| formula | space group | system | functional | remark | result |
|---|---|---|---|---|---|
| rhombohedral BeHg6Te7 (beryllium mercury telluride) | R3 | neutral interstitial copper, cell size N_atoms = 28 | r2SCAN | - | greatest distance moved by any host atom 0.265 angstrom |
| CaMg2Cu4 | I4/mmm | neutral Cu vacancy, 28-atom cell, from the pure elements | PET-OMAD-S (machine-learned potential) | - | formation energy E_f 0.57 eV |
| Ta4Ga2C | - | (100) film, about 7 Å thick (on the ordered crystal's own axes), with Zr for the outermost Ta | HSE06 | - | workfunction 3.96 eV |
| monoclinic Ti6O (titanium oxide) | C2/m | boron replacing oxygen, 1 in every 4 substituted | BLYP | - | N(E) within ~0.4 eV of EF 1.002 states/eV per atom |
| tetragonal intermetallic Fe5CoNi4(101) slab | P4/m | film thickness 8.9 Å | HISS | doubtful: the cells may be in different spin or electronic states, so their differences needn't come from the stated change | N(E) within ~0.2 eV of EF 0.132 states/eV per atom; spin polarization near the Fermi level 72.11 %; maximum site-projected spin moment 3.351 μB |
| Nb2Co | - | (101) film, about 10 Å thick | HSE06 | - | workfunction 4.04 eV |
| orthorhombic Sc2Se2Te(100) slab | Immm | film thickness 7.8 Å | r2SCAN | - | E_surf 0.80 J/m2 |
| orthorhombic intermetallic W3Mo5 | Pmm2 | vanadium replacing molybdenum (site 3 of 5), 1 in every 20 substituted | HSE06 | - | N(E) within ~0.4 eV of EF 0.380 states/eV per atom |